Computed values

Compound, Space group, System, Functional, Remark, Result
amorphous In-Ga-Zn oxide (In:Ga:Zn = 5:1:6), -, "O atom (bonded to 2 In and 1 Zn; 3.13 Å from the defect) at interstitial H (charge -1; as H on metal; nearest metals Zn at 1.6 Å, Zn at 1.7 Å, In at 2.7 Å, In at 3.4 Å and Ga at 3.6 Å)", DFT-r2SCAN, such values missed their lab check; a learned potential made the glass; usually not the lowest form at this charge; includes a lasting rearrangement of the glass, quadrupole coupling C_Q of ¹⁷O 4.06 MHz; field-gradient asymmetry η 0.64
interstitial O in a-InGaZnO4 at a reduced density of 4.75 g/cm³, -, "at a site where it rests at charge 0 as a peroxide ion, with O bonded to Ga at 1.90 Å, In at 2.28 Å, and O bonded to Zn at 2.15 Å, In at 2.25 Å, In at 2.26 Å", HISS, "a learned potential made the glass; not checked against measurements, and a related check on crystals missed; a single hole may be bound too weakly; one site in one model; includes a lasting rearrangement of the glass", effective correlation energy U -0.87 eV
4H-SiC, P63mc, "Hg on Si's site, in its lowest form at each charge", DD-r2SCAN, not checked against measurements, "lowest principal value of the elastic dipole (positive if it expands the crystal) (charge -1, Fermi level at the valence band top) 10.7 eV; middle principal value of the elastic dipole (positive if it expands the crystal) (charge -1, Fermi level at the valence band top) 17.6 eV; highest principal value of the elastic dipole (positive if it expands the crystal) (charge -1, Fermi level at the valence band top) 22.6 eV"
ruthenium deposition on the (10-15) face of Ru by thermal ALD cycles of Ru(acac)2(CO)2/O2/H2, -, "doses: 10 Pa for 2 s then 100 Pa for 10 s then 100 Pa for 10 s, with 5 s purges, acac: acetylacetonate", a mean-field microkinetic model on RPBE//rev-vdW-DF2 (worse than guessing on published processes), "this model missed its lab check; every site acts as a step edge in the model; the precursor already loosens a ligand as it lands; the model has no sink for the precursor's carbon, so any that stays limits growth; etching; that may be false, as this functional puts deposition too far uphill; etching may be this functional's error", net Ru growth per cycle (200 °C) -0.29 atoms/nm²; net Ru growth per cycle (300 °C) -190 atoms/nm²
clean Al(111) surface after uptake of 7.3 F atoms/nm², -, "reaction 1/2 F2(g) → F(surface), A = 0.83 nm² per surface cell", r2SCAN+rVV10, "this method missed its lab check; a rebuilt layer, which a real surface needn't reach", mean reaction energy (from zero up to this coverage) -4.58 eV; mean reaction energy (from 4.8 per nm² up to this coverage) -4.66 eV
tetragonal barium metatitanate, -, Fe substituting for Ba (Fe(Ba)), DFT-HSE06, the perfect host is probably unstable at 0 K; this charge state isn't settled, "distance from the Fe atom to its nearest neighbour, O (charge -2) 2.02 Å; displacement of the Fe atom from the lattice site (charge -2) 1.16 Å"
3C-SiC (F-43m) with Sn on 3.7% of the Si sites (1.8×10²¹ cm⁻³), -, "periodic array of neutral dopants, at the undoped r2SCAN lattice", DFT-r2SCAN, not checked against measurements, mean linear lattice strain if the cell were freed 0.605 %; linear lattice strain per dopant density 3.38 Å³; calculated change in the band gap from the dopants' lattice strain alone 0.012 eV
the gas-phase reaction TaF5(OMe2) → TaF5 + Me2O, -, -, a collision-limit estimate on ωB97M(2)//PBE0-D3(BJ), not checked against measurements, log10 of an upper bound on the high-pressure rate constant in s⁻¹ (200 °C) 5.4; log10 of an upper bound on the high-pressure rate constant in s⁻¹ (300 °C) 7.5; log10 of an upper bound on the high-pressure rate constant in s⁻¹ (400 °C) 9.0